Calculated properties

Calculations on Na2Cu3O4 [C2/m, no. 12] with HSE06 yield a calculated VBM–CBM gap of 2.6 eV. With HSE06, we obtain for VBO4 [I41/amd, no. 141] a calculated VBM–CBM gap of 2.4 eV.